Simulation summary

crystal, system, theory, remark, common logarithm of the rate coefficient in s⁻¹ for reaction from the adsorbed state at T = 300 °C, common logarithm of the rate coefficient in s⁻¹ for reaction from the adsorbed state at T = 400 °C
α-cristobalite SiO2(101) at a hydroxyl coverage of 4.9 nm⁻² (one OH per silanol Si), "reaction O-W(NtBu)2(NMe2)* + H2S → O-W(NtBu)2(SH)* + HNMe2 (co-reactant's ligand exchange; following O-H* + W(NtBu)2(NMe2)2 → O-W(NtBu)2(NMe2)* + HNMe2; the grafted W is bonded to one O of the surface), 1.63 nm² cell", transition-state theory on rev-vdW-DF2//r2SCAN+rVV10, r2SCAN+rVV10 missed its lab check on barriers; a lower path may exist, 4.0, 5.3